1. ScHf2Ga9 (P4/mmm), neutral Sc self-interstitial, 48-atom supercell, referenced to the pure elements: r²SCAN energy of formation 1.03 eV
2. Nb4Fe2NiPtSn4 (I-4): HSE calculated VBM–CBM gap 0.76 eV
3. W2Mo13(110) (P-1), thickness t = 8.4 Å: EAM (force field) (remark: doubtful: a label or description may not fit the structure that was computed) surface energy σ 2.55 J/m^2
4. Ba2Ir2BGe2(010) (C2/m), thickness t = 10.7 Å: r²SCAN surface energy σ 1.13 J/m^2
5. ZrAuGa(11-20) (P-6m2), thickness t = 6.5 Å: optB88-vdW (remark: doubtful: it includes the strain energy of another functional's geometry) surface energy σ 1.73 J/m^2
6. PtAg5 (P4/mmm), neutral Ag monovacancy (site 2 of 3), 24-atom simulation cell: r²SCAN mean radial displacement of the defect's first coordination shell (positive outward) -0.021 Å, maximum change in position of a host atom 0.039 Å
7. Mo4GaGeC2(11-20) (P-6m2), thickness t = 6.2 Å: PET-OMAD-S (machine-learned potential) surface energy σ 2.29 J/m^2
8. BaPtIrGe2 (I-4m2), neutral Ge monovacancy, 25-atom simulation cell: r²SCAN DOS within ~0.4 eV of EF 0.325 states/eV per atom
9. TaNb4Si3(101) (I4/mcm), thickness t = 9.0 Å: HSE DOS within ~0.2 eV of EF 0.396 states/eV per atom
10. HfNi9Si2 (P4/mmm), neutral Si monovacancy, 48-atom supercell, referenced to the pure elements: PET-OMat-S (machine-learned potential) energy of formation 3.26 eV
11. Ni3Sn-type UPt3(0001), thickness t = 5.0 Å: LDA magnetic moment 0.37 μ_B/atom
12. CaCu4P2 (R-3m), Pb incorporated on the Cu sublattice (6-fold site), substituted fraction x = 1/16: BEEF-vdW DOS within ~0.4 eV of EF 0.180 states/eV per atom
13. NaMnSi2O6 pyroxene, Pt incorporated on the Mn sublattice, substituted fraction x = 1/4: r²SCAN net magnetic moment of the simulation cell (spin only) 13 μ_B, highest spin moment of any atom 4.090 μ_B
14. BaAg10Zn2 (P-1), neutral Zn-on-Ag antisite (site 1 of 6), 26-atom simulation cell: LDA DOS within ~0.4 eV of EF 0.325 states/eV per atom
15. Cs3YF6 (P-1), neutral F monovacancy (site 3 of 3), 30-atom simulation cell: HSE mean radial displacement of the defect's first coordination shell (positive outward) 0.075 Å, maximum change in position of a host atom 0.446 Å
16. Ti6Pt7Al16 (Fm-3m), Si substituting for Al (13-fold site), 1 in 16: r2SCAN+SOC DOS within ~0.4 eV of EF 0.280 states/eV per atom
17. Mo3N2(10-11) (R-3c), thickness t = 6.2 Å: HSE03 DOS within ~0.2 eV of EF 0.506 states/eV per atom
18. BaY2NiO5(100) (Immm), thickness t = 3.7 Å: GGA-PBEsol (remark: not the ground state) valence band maximum below the vacuum level 3.56 eV
19. AlGa4NP4 (Cm): GFN1-xTB (tight binding) Hill-averaged shear modulus GH 39.82 GPa, Young's modulus (Voigt–Reuss–Hill average) 100.6 GPa, maximum zone-centre phonon frequency ω_max of the modelled cell 475.2 cm-1, enthalpy of mixing ΔH_mix from the Imm2 end members Ga5NP4 and Al5NP4 -36.30 meV per atom, Hill-averaged Poisson ratio 0.263, estimated Vickers hardness (empirical correlation) 6.013 GPa
20. Fe7Co5Pd2 (P4/mmm): PBEsol+DMFT maximum dynamically screened moment of a d shell in the paramagnetic state 2.536 μ_B, largest instantaneous d-electron local moment 2.765 μ_B
21. TaAg6Pt2 (Immm): GGA-PBEsol avg. distance from Ag to its 12 NNs 2.854 Å
22. CaPdCuGa (R3m): rMS-RPBEl (remark: doubtful: it includes the strain energy of another functional's geometry) E_form -0.50 eV atom⁻¹
23. orthorhombic CaSnO3, Ta incorporated on the Sn sublattice, substituted fraction x = 1/8: r²SCAN substitutional energy -3.16 eV
24. In6P5As (C2): mBJ calculated widest DOS gap near the Fermi level EF 1.361 eV, calculated occupied-unoccupied gap 1.361 eV
25. La2IrPd(110) (Fm-3m), thickness t = 10.1 Å: r²SCAN surface energy σ 0.78 J/m^2
26. B19′ TiPd(010), thickness t = 6.8 Å: HSE E_vac − EF 3.99 eV
27. BaPt2GeBi(010) (P21/m), thickness t = 9.3 Å: GGA-PBEsol DOS within ~0.2 eV of EF 0.496 states/eV per atom
28. Ge2BiGaTe5 (R3m), neutral Ge monovacancy (site 2 of 2), 36-atom simulation cell: r2SCAN+rVV10 DOS within ~0.4 eV of EF 0.324 states/eV per atom
29. SnGe2Si5 (Pmm2), C incorporated on the Ge sublattice (site 2 of 2), substituted fraction x = 1/8: r2SCAN+rVV10 substitutional energy 1.73 eV
30. L21 ThAu2In(110), thickness t = 7.5 Å: r2SCAN+SOC E_vac − EF 3.75 eV
31. δ′-Ti2N (I41/amd), Na substituting for Ti, 1 in 20: PET-OMat-S (machine-learned potential) substitutional energy 3.41 eV
32. SrCaAuAsO6 (Cm): HSE density ρ 6.485 g/cm^3, avg. NN distance rNN 1.957 Å, lattice constant a 10.49 Å, cell parameter along the b axis 5.236 Å, unit-cell parameter c 4.998 Å, lattice angle β of the conventional cell 112.4 deg